Si in place of Ga at the interface of Au(001) on β-Ga2O3(100), 2.83×10¹⁴ per cm² by DFT-HSE06 (remark: a lone dopant may differ; an idealized interface; the same calculation in r2SCAN failed its lab check on Si and Ge) -> energy relative to the main interface site (in place of Ga, in the interior of β-Ga2O3) 0.59 eV, energy relative to the main interface site (in place of Ga, in the fourth atomic layer of β-Ga2O3) -0.03 eV, energy relative to the main interface site (in place of Ga, in the second atomic layer of β-Ga2O3) 0.00 eV
interstitial F at the Al0.5Ga0.5As/GaAs(001) interface, 1.56·10¹⁴ at./cm² by DFT-r2SCAN -> energy relative to the main interface site (as an interstitial, in the interior of GaAs) 0.85 eV, energy relative to the main interface site (as an interstitial, in the interface) 0.00 eV, energy relative to the main interface site (as an interstitial, in the interior of Al0.5Ga0.5As) 0.06 eV
Sb in place of Si at the interface of SiO2 on Si(001), graded model, 1.69×10¹⁴ per cm² by DFT-r2SCAN (remark: a nearly equal site gives another shift; energies inside the oxide are probably several eV too high; an idealized interface; this method failed its lab check) -> energy relative to the main interface site (in place of Si, in the interior of Si) -0.06 eV, energy relative to the main interface site (in place of Si, in the sixth atomic layer of Si) 0.00 eV, energy relative to the main interface site (in place of Si, in the third atomic layer of Si) 0.00 eV, energy relative to the main interface site (in place of Si, in the first atomic layer of Si) 1.10 eV, energy relative to the main interface site (in place of Si, in the second atomic layer of Si) 0.01 eV, energy relative to the main interface site (in place of Si, in the interior of SiO2) 5.46 eV
substitutional In on the Si site at the Ti5Si3(10-11)/Si(001) interface, 1.69·10¹⁴ at./cm² by DFT-r2SCAN (remark: another sort of site lies lower; the contact is strongly strained; an idealized interface; this method failed its lab check) -> energy relative to the main interface site (in place of Si, in the interior of Ti5Si3) 2.37 eV
magnesium occupying Ge or Si lattice sites at the interface of germanium on (110)-oriented silicon, 1.59·10¹⁴ at./cm² by DFT-r2SCAN -> energy relative to the main interface site (in place of Si, in the interior of Si) 0.99 eV, energy relative to the main interface site (as an interstitial, in the interior of Si) 0.94 eV, energy relative to the main interface site (in place of Si, in the fifth atomic layer of Si) 0.97 eV, energy relative to the main interface site (in place of Si, in the third atomic layer of Si) 0.92 eV, energy relative to the main interface site (in place of Si, in the second atomic layer of Si) 0.89 eV, energy relative to the main interface site (in place of Si, in the first atomic layer of Si) 0.64 eV
phosphorus occupying Ge or Si lattice sites at the interface of germanium on (001)-oriented silicon, 1.69·10¹⁴ at./cm² by DFT-r2SCAN -> energy relative to the main interface site (in place of Ge, in the interior of Ge) 0.31 eV
indium impurity replacing silicon at the interface between β-phase Si3N4 and Si(111), 1.95·10¹⁴ at./cm² by DFT-HSE06 (remark: energies inside the insulator are largely the cost of charging the slab; an idealized interface; this method failed its lab check) -> energy relative to the main interface site (in place of Si, in the interior of Si) 0.84 eV, energy relative to the main interface site (in place of Si, in the first atomic layer of Si) 0.00 eV
Mg_Ge or Mg_Si at the Ge/Si0.25Ge0.75(001) heterointerface, 1.59·10¹⁴ at./cm² by DFT-r2SCAN (remark: the alloy is an ordered stand-in) -> energy relative to the main interface site (in place of Ge, in the first atomic layer of Ge) 0.02 eV, energy relative to the main interface site (in place of Ge, in the second atomic layer of Ge) 0.00 eV, energy relative to the main interface site (in place of Ge, in the interior of Ge) -0.02 eV
interstitial Cu at the GaAs/Ge(001) interface, 1.55·10¹⁴ at./cm² by DFT-r2SCAN (remark: another sort of site lies lower) -> energy relative to the main interface site (as an interstitial, in the interior of Ge) 0.09 eV, energy relative to the main interface site (in place of Ge, in the interior of Ge) -0.46 eV, energy relative to the main interface site (as an interstitial, in the interface) 0.00 eV, energy relative to the main interface site (in place of Ge, in the first atomic layer of Ge) -0.74 eV, energy relative to the main interface site (as an interstitial, in the interior of GaAs) 0.32 eV
substitutional Se on the Ge site at the NiGe(010)/Ge(001) interface, 1.55·10¹⁴ at./cm² by DFT-r2SCAN (remark: an idealized interface; this method failed its lab check) -> energy relative to the main interface site (in place of Ge, in the second atomic layer of NiGe) 0.17 eV, energy relative to the main interface site (in place of Ge, in the interior of NiGe) 0.62 eV
Sc3Si5(11-20)/Si(001) junction with Pt replacing Sc at the interface, 1.12·10¹⁴ at./cm² by DFT-r2SCAN (remark: another sort of site lies lower; an idealized interface; this method failed its lab check) -> energy relative to the main interface site (in place of Si, in the interior of Si) 1.65 eV, energy relative to the main interface site (in place of Si, in the first atomic layer of Sc3Si5) -0.74 eV, energy relative to the main interface site (in place of Sc, in the second atomic layer of Sc3Si5) 0.90 eV, energy relative to the main interface site (in place of Sc, in the interface) 0.00 eV, energy relative to the main interface site (in place of Sc, in the interior of Sc3Si5) 0.91 eV, energy relative to the main interface site (in place of Si, in the interior of Sc3Si5) -0.71 eV
substitutional Se on the Si site at the NiSi(101)/Si(111) interface, 1.95·10¹⁴ at./cm² by DFT-HSE06 (remark: an idealized interface; the same calculation in r2SCAN failed its lab check) -> energy relative to the main interface site (in place of Si, in the interior of Si) 2.80 eV, energy relative to the main interface site (in place of Si, in the third atomic layer of Si) 2.01 eV, energy relative to the main interface site (in place of Si, in the first atomic layer of NiSi) 0.00 eV, energy relative to the main interface site (in place of Si, in the interior of NiSi) 2.41 eV
Mn substituting for Al, Ga or In at the In0.5Al0.5P/In0.5Ga0.5P(001) interface, 1.55·10¹⁴ at./cm² by DFT-r2SCAN -> energy relative to the main interface site (in place of In, in the interior of In0.5Ga0.5P) 0.10 eV, energy relative to the main interface site (in place of Ga, in the interior of In0.5Ga0.5P) -0.02 eV, energy relative to the main interface site (in place of Ga, in the eighth atomic layer of In0.5Ga0.5P) -0.01 eV, energy relative to the main interface site (in place of In, in the fourth atomic layer of In0.5Ga0.5P) 0.11 eV, energy relative to the main interface site (in place of Ga, in the fourth atomic layer of In0.5Ga0.5P) 0.00 eV, energy relative to the main interface site (in place of Ga, in the second atomic layer of In0.5Ga0.5P) 0.02 eV
substitutional Ge on the Si site at the Ti5Si3(0001)/Si(111) interface, 1.95·10¹⁴ at./cm² by DFT-r2SCAN (remark: another sort of site lies lower; the contact is strongly strained; an idealized interface; this method failed its lab check) -> energy relative to the main interface site (as an interstitial, in the interior of Ti5Si3) -0.73 eV, energy relative to the main interface site (in place of Si, in the interior of Ti5Si3) 0.13 eV
substitutional C at the SiO2/Si(111) interface, Si site, abrupt interface model, 1.95·10¹⁴ at./cm² by DFT-HSE06 (remark: energies inside the oxide are probably several eV too high; an idealized interface; this method failed its lab check) -> energy relative to the main interface site (in place of Si, in the interior of Si) 0.88 eV, energy relative to the main interface site (in place of Si, in the second atomic layer of Si) 0.00 eV, energy relative to the main interface site (in place of Si, in the interior of SiO2) 5.10 eV
Ga replacing Ge or Si at the interface between Si0.75Ge0.25 and the Si(110) substrate, 1.19·10¹⁴ at./cm² by DFT-r2SCAN (remark: the alloy is an ordered stand-in) -> energy relative to the main interface site (in place of Si, in the interior of Si) 0.13 eV, energy relative to the main interface site (in place of Si, in the fifth atomic layer of Si) 0.12 eV, energy relative to the main interface site (in place of Si, in the third atomic layer of Si) 0.11 eV, energy relative to the main interface site (in place of Si, in the first atomic layer of Si) 0.04 eV, energy relative to the main interface site (in place of Si, in the first atomic layer of Si0.75Ge0.25) 0.02 eV, energy relative to the main interface site (in place of Ge, in the second atomic layer of Si0.75Ge0.25) 0.02 eV